Crystal & Symmetry & Functional & Remark & Result & measured \\
\hline
2D heterostructure GaS/GaTe & - & r2SCAN+rVV10 with HSE06 band edges & this method failed a lab check: barrier for holes & valence band offset Ev(GaTe) − Ev(GaS) 1.21 eV & - \\
hexagonal VP(10-10)/thortveitite-type In₂Si₂O₇(110) interface & - & r2SCAN+rVV10 & - & smallest cross-interface atomic separation 1.67 Å; dipole-induced potential shift at the interface 0.315 eV & - \\
film of Pd(001) on rock salt-structured MgO(001) & - & r2SCAN+rVV10 & this method failed a lab check: a work of adhesion's change between two substrates & interface separation energy 1.07 J m⁻²; adhesion work (no more than twice the surface energy of the metal) 1.07 J m⁻²; equilibrium wetting angle θeq 119 degrees & Pd on MgO: work of adhesion 1.11 J/m² ((100) face, solid metal particles, ultrahigh vacuum, HRTEM particle shape) \\
film of Cu(001) on scheelite-structured LiYF₄(112) & - & r2SCAN+rVV10 & - & interfacial distance 2.05 Å & - \\
P-4m2 AlInP2(112) [zincblende (110)] on P21/c LaVO4(010) & - & r2SCAN+rVV10 with HSE06 band edges & - & valence band offset Ev(AlInP₂) − Ev(LaVO₄) 3.35 eV; conduction band offset Ec(AlInP₂) − Ec(LaVO₄) 0.423 eV & - \\
tetragonal FePt(101)/hexagonal WS₂(0001) interface & - & r2SCAN+rVV10 & - & smallest cross-interface atomic separation 2.42 Å; dipole-induced potential shift at the interface 0.384 eV & - \\
face-centered cubic Pd(111) contact on cubic C(111), coincidence cell 2 & - & r2SCAN+rVV10 with HSE06 band edges & this method failed a lab check: a barrier's change between two metals on one substrate & n-type Schottky barrier height 4.07 eV; p-type Schottky barrier height 1.24 eV & Pd on C (diamond): Schottky barrier for holes -0.27 eV (hydrogen-terminated surface) \\
3C-Ag(111) contact on 4H SiC(11-20), coincidence cell 2 & - & r2SCAN+rVV10 with HSE06 band edges & this method failed a lab check: a barrier's change between two metals on one substrate & n-type Schottky barrier height 1.68 eV; p-type Schottky barrier height 1.46 eV & - \\
GaP & - & r2SCAN+rVV10 & - & bulk modulus B0 90 GPa & bulk modulus 88 GPa (293 K) \\
SrZrO₃/SrₓCa₁₋ₓZrO₃ (x = 0.5) heterojunction on NdScO₃(001) & - & a dielectric-dependent hybrid+SOC & - & valence band offset Ev(SrZrO₃) − Ev(Sr₀.₅Ca₀.₅ZrO₃) -0.00321 eV; computed band gap of SrZrO₃ 5.88 eV; computed band gap of Sr₀.₅Ca₀.₅ZrO₃ 6.00 eV & - \\
1T-PtTe₂(0001) contact on hexagonal MoSe₂(0001) & - & r2SCAN+rVV10 with HSE06 band edges & this method failed a lab check: a barrier's change between two metals on one substrate & n-type Schottky barrier height 0.532 eV; p-type Schottky barrier height 0.870 eV & - \\
β-Al₁.₅In₀.₂₅Ga₀.₂₅O₃/β-(AlₓGa₁₋ₓ)₂O₃ (x = 0.25) heterojunction on β-Al₀.₅Ga₁.₅O₃(−201) & - & a dielectric-dependent hybrid+SOC & this method failed a lab check: barrier for holes & valence band offset Ev(β-Al₁.₅In₀.₂₅Ga₀.₂₅O₃) − Ev(β-Al₀.₅Ga₁.₅O₃) -0.112 eV & - \\
trigonal Ta₂C(0001)/tetragonal BiOF(001) interface & - & r2SCAN+rVV10 & - & smallest cross-interface atomic separation 2.18 Å; dipole-induced potential shift at the interface 1.33 eV & - \\
P42/mnm RuIn3(100) on P42/nmc HfO2(001), fit 2 & - & r2SCAN+rVV10 & - & work of separation per unit area 0.740 J m⁻²; smallest cross-interface atomic separation 2.25 Å; dipole-induced potential shift at the interface 0.200 eV & - \\
ZnFe & No. 123 & r²SCAN & - & formation energy -0.01 eV/atom & - \\
Ibam SiSe2(110) on P212121 BaSiO3(001) & - & r2SCAN+rVV10 & - & work of separation per unit area 0.280 J m⁻²; smallest cross-interface atomic separation 2.76 Å; dipole-induced potential shift at the interface 0.367 eV & - \\
Fm-3m Co2FeAl(111) on C2/c LaNbO4(22-1) & - & r2SCAN+rVV10 with HSE06 band edges & this method failed a lab check: a barrier's change between two metals on one substrate & n-type Schottky barrier height 1.39 eV; p-type Schottky barrier height 3.88 eV & - \\
cubic LaPt₂(111)/3C-Ag(111) interface & - & r2SCAN+rVV10 & - & work of separation per unit area 2.21 J m⁻²; smallest cross-interface atomic separation 2.80 Å; work function of LaPt₂ minus that of Ag -1.11 eV & - \\
face-centered cubic Pd(100)/tetragonal Sr₂Nb₅O₉(001) interface & - & r2SCAN+rVV10 & - & work of separation per unit area 2.18 J m⁻²; smallest cross-interface atomic separation 2.41 Å; work function of Pd minus that of Sr₂Nb₅O₉ 2.23 eV & - \\
rhombohedral LaAlO₃(11-20)/B3 AlSb(110) interface & - & r2SCAN+rVV10 & - & work of separation per unit area 1.17 J m⁻²; smallest cross-interface atomic separation 1.79 Å; dipole-induced potential shift at the interface -1.28 eV & - \\
cubic TiC(100) contact on zinc-blende AgI(100) & - & r2SCAN+rVV10 with HSE06 band edges & this method failed a lab check: a barrier's change between two metals on one substrate & n-type Schottky barrier height 1.64 eV; p-type Schottky barrier height 0.636 eV & - \\
cubic CdS(110)/orthorhombic LaScO₃(001) interface & - & r2SCAN+rVV10 & - & work of separation per unit area 1.22 J m⁻²; smallest cross-interface atomic separation 2.28 Å; dipole-induced potential shift at the interface 0.883 eV & - \\
Fm-3m ZrO2(110) on Pnma YCrO3(100) & - & r2SCAN+rVV10 with HSE06 band edges & - & valence band offset Ev(ZrO₂) − Ev(YCrO₃) -0.809 eV; conduction band offset Ec(ZrO₂) − Ec(YCrO₃) -0.246 eV & - \\
film of PdIn on Ga₂AsP(001) & - & r2SCAN with HSE06 band edges & this method failed a lab check: a barrier's change between two contacts on one III–V crystal; this method failed a lab check: a barrier's change between two nitrides or other such compounds on Si or Ge & n-type Schottky barrier height 1.14 eV; p-type Schottky barrier height 0.667 eV & - \\